Computed values

Compound & Case & Method & Remark & Result \\
\hline
free-standing (111) slab of polar orthorhombic (Pca21) HfO₂ with 5 cation layers & polar axis along c, in-plane lattice parameters relaxed, areas refer to the as-cut cell, clean surfaces & r2SCAN on r2SCAN+rVV10 geometries & not checked against measurements; includes the effect of the field from its faces' net charge & surface excess energy per unit area relative to the parent crystal, averaged over both sides 1.481 J m-2; energy difference E − Em (m: bulk monoclinic P21/c phase) 476.8 meV per cation \\
free-standing (011) slab of polar orthorhombic (Pca21) ZrO₂ with 8 cation layers & c as the polar axis, biaxial strain of +3%, OH⁻/H⁺ adsorbed on the positive/negative polar surfaces, 1 each per 40 Å² & LDA on r2SCAN+rVV10 geometries & not checked against measurements; includes the effect of the field from its faces' net charge & excess energy per surface area (mean of both faces, relative to the equally strained crystal and free H2O at 0 K) 1.225 J/m²; energy relative to the bulk monoclinic (P21/c) phase without strain and free H2O at 0 K 528.9 meV per cation \\
free-standing (101) slab of polar orthorhombic (Pca21) Hf₀.₅Zr₀.₅O₂ with 8 cation layers & polar axis c, Hf and Zr in alternate planes, at -1.5% biaxial strain, bare, faces named by its polarization as cut & one-shot HSE06 on r2SCAN+rVV10 orbitals and geometries & not checked against measurements; the film left that phase as it relaxed, and what it became depends on the search & surface excess energy per unit area, averaged over both sides and referenced to the equally strained crystal 1.779 J m-2; energy with respect to strain-free monoclinic bulk (P21/c) 580.4 meV per cation \\